First-principles data

## Al4GaInN6 (space group Cm, monoclinic)
DFT-PBE results
remark: doubtful: it includes the strain energy of another functional's geometry
formation energy: -0.97 eV/atom

## Ca2O6PbTi (space group Fm-3m, cubic)
LAK results
formation energy: -2.53 eV/atom